First-principles data

orthorhombic La$_{2}$PtCuZn$_{4}$ in #38 by HSE06 => DOS near E$_{F}$ (about ±0.2 eV) 0.339 states/eV per atom
delafossite PdCoO$_{2}$, [11-20]–[1-100] shear strain: +1.2% by LDA => DOS near E$_{F}$ (about ±0.2 eV) 0.255 states/eV per atom, mean Fermi velocity ⟨v$_{F}$⟩ 3.476 10⁵ m/s
monoclinic ordered PtGe$_{0.5}$Si$_{0.5}$ in #8 by HSE06 => DOS near E$_{F}$ (about ±0.2 eV) 0.267 states/eV per atom
tetragonal HfTiZnIn in #99, biaxially strained by +2.4% in the (001) plane, cell otherwise fixed by HSE06 => DOS near E$_{F}$ (about ±0.2 eV) 0.802 states/eV per atom, mean Fermi velocity ⟨v$_{F}$⟩ 2.971 10⁵ m/s, E(ε) − E(0) 15.44 meV per atom, average of the two in-plane principal stresses (tension taken as positive) 5.187 GPa
hexagonal YZnP in #187 by optPBE-vdW => DOS near E$_{F}$ (about ±0.2 eV) 0.152 states/eV per atom, mean Fermi velocity ⟨v$_{F}$⟩ 4.576 10⁵ m/s, direction-averaged Drude plasma frequency 2.166 eV, ħω_p,ab 2.166 eV, Drude plasma energy ħω_p along the c axis 2.166 eV, mean ρ$_{0}$ × λ over crystal directions 64.98 10⁻¹⁶ Ω m²
tetragonal ordered Hf$_{0.5}$Ti$_{0.5}$IrAgGa in #115, same cell size and shape as HfTiIr$_{2}$Cu$_{2}$Ga$_{2}$ by PBEsol => DOS near E$_{F}$ (about ±0.2 eV) 0.647 states/eV per atom
tetragonal Ba$_{2}$HfTaO$_{6}$ in #123 by r²SCAN => DOS near E$_{F}$ (about ±0.2 eV) 0.241 states/eV per atom
FeCu4S4 in I-42m, +2% uniaxial strain along [001] by HSE06 => DOS near E$_{F}$ (about ±0.2 eV) 0.266 states/eV per atom, near-E$_{F}$ spin polarization 91.95 %, maximum atom-resolved spin moment 3.606 μ_B, E(ε) − E(0) 1.278 meV per atom, σ (uniaxial, tension positive) 1.174 GPa
tetragonal Rh$_{2}$CuAl$_{4}$ in #123 by WC (remark: doubtful) => DOS near E$_{F}$ (about ±0.2 eV) 0.390 states/eV per atom
orthorhombic Ti$_{2}$PtAu in #65 by OFR2 => DOS near E$_{F}$ (about ±0.2 eV) 1.069 states/eV per atom, mean Fermi velocity ⟨v$_{F}$⟩ 3.830 10⁵ m/s
rhombohedral niobium indium carbide in #160 by PBEsol => DOS near E$_{F}$ (about ±0.2 eV) 0.412 states/eV per atom, mean Fermi velocity ⟨v$_{F}$⟩ 4.523 10⁵ m/s, direction-averaged Drude plasma frequency 4.195 eV, ħω_p,ab 4.843 eV, Drude plasma energy ħω_p along the c axis 2.429 eV, mean ρ$_{0}$ × λ over crystal directions 15.32 10⁻¹⁶ Ω m²
W2Nb in Cmmm, on the lattice of W2Re by BLYP => DOS near E$_{F}$ (about ±0.2 eV) 0.435 states/eV per atom
orthorhombic Nb$_{2}$NiSi$_{2}$ in #71 by r2SCAN+rVV10 => DOS near E$_{F}$ (about ±0.2 eV) 0.262 states/eV per atom
CsCo2P2 in I4/mmm, +1.6% uniaxial strain along [001], other dimensions held by PBEsol => DOS near E$_{F}$ (about ±0.2 eV) 0.433 states/eV per atom, E(ε) − E(0) 1.267 meV per atom, σ (uniaxial, tension positive) 1.334 GPa
trigonal Ta$_{4}$Ga$_{2}$CN in #164 by PBEsol => DOS near E$_{F}$ (about ±0.2 eV) 0.449 states/eV per atom
orthorhombic HfTiNiSi$_{3}$ in #38 by HSE06 => DOS near E$_{F}$ (about ±0.2 eV) 0.497 states/eV per atom
ZrMoS4 in R3m by rVV10 => DOS near E$_{F}$ (about ±0.2 eV) 0.339 states/eV per atom, G$_{VRH}$ 23.72 GPa, Young's modulus E in the Hill approximation 61.39 GPa, elastic stiffness c11 151.4 GPa, elastic stiffness c12 66.34 GPa, elastic stiffness c13 12.16 GPa
rock-salt scandium monosulfide, under uniaxial strain of +2.4% in the [110] direction by r2SCAN-L => DOS near E$_{F}$ (about ±0.2 eV) 0.547 states/eV per atom, mean Fermi velocity ⟨v$_{F}$⟩ 6.908 10⁵ m/s, E(ε) − E(0) 3.726 meV per atom, σ (uniaxial, tension positive) 2.803 GPa
Ni3Sn4 in C2/m, at 20 GPa by r2SCAN-L => DOS near E$_{F}$ (about ±0.2 eV) 0.342 states/eV per atom
Nb2B3 in Imm2, on the lattice of W2B3 by r2SCAN-L => DOS near E$_{F}$ (about ±0.2 eV) 0.433 states/eV per atom
hexagonal Ti$_{2}$RhPtGa$_{2}$ in #187 by HSE06 => DOS near E$_{F}$ (about ±0.2 eV) 0.426 states/eV per atom
tetragonal GePbCSn in #115 by BEEF-vdW => DOS near E$_{F}$ (about ±0.2 eV) 0.276 states/eV per atom
orthorhombic CaAuCu in #44 by PBEsol => DOS near E$_{F}$ (about ±0.2 eV) 0.362 states/eV per atom, G$_{VRH}$ 26.97 GPa, Young's modulus E in the Hill approximation 72.38 GPa, ν (Hill average) 0.342, isotropic aggregate V$_{P}$ 3.642 km s⁻¹, polycrystalline transverse sound velocity 1.785 km s⁻¹
orthorhombic W$_{2}$Mo$_{2}$Al$_{3}$Pt in #35, same cell size and shape as W$_{2}$Mo$_{2}$Ir$_{3}$Pt by HISS+SOC => DOS near E$_{F}$ (about ±0.2 eV) 0.360 states/eV per atom
ThSi2-type yttrium disilicide in #141, [100] axis strained by +3%, remaining dimensions unchanged by HISS => DOS near E$_{F}$ (about ±0.2 eV) 0.290 states/eV per atom, E(ε) − E(0) 5.994 meV per atom, σ (uniaxial, tension positive) 3.501 GPa
rhombohedral BaAu in #166, same cell size and shape as BaIr by LAK (remark: doubtful) => DOS near E$_{F}$ (about ±0.2 eV) 0.527 states/eV per atom, mean Fermi velocity ⟨v$_{F}$⟩ 2.985 10⁵ m/s
tetragonal TiTa$_{3}$ in #129 by PBEsol => DOS near E$_{F}$ (about ±0.2 eV) 1.624 states/eV per atom
Ti2N in Cmcm by HISS => DOS near E$_{F}$ (about ±0.2 eV) 0.328 states/eV per atom
orthorhombic ordered Sn$_{1.5}$Si$_{1.5}$Pb in #38, under 3 GPa by HSE06 => DOS near E$_{F}$ (about ±0.2 eV) 0.051 states/eV per atom
tetragonal Fe$_{6}$ZnGe in #123 by r²SCAN => DOS near E$_{F}$ (about ±0.2 eV) 0.396 states/eV per atom, near-E$_{F}$ spin polarization -42.85 %, maximum atom-resolved spin moment 2.686 μ_B
trigonal Ga$_{2}$InN$_{2}$As in #156 by PBEsol => DOS near E$_{F}$ (about ±0.2 eV) 0.119 states/eV per atom, G$_{VRH}$ 45.44 GPa, Young's modulus E in the Hill approximation 119.7 GPa, elastic stiffness c11 170.4 GPa, elastic stiffness c12 76.81 GPa, elastic stiffness c13 69.30 GPa
tetragonal Co$_{2}$Ni$_{4}$In$_{2}$BC in #139, same cell size and shape as Ir$_{2}$Ni$_{4}$In$_{2}$BC by PBEsol => DOS near E$_{F}$ (about ±0.2 eV) 0.615 states/eV per atom, near-E$_{F}$ spin polarization -14.05 %, maximum atom-resolved spin moment 0.817 μ_B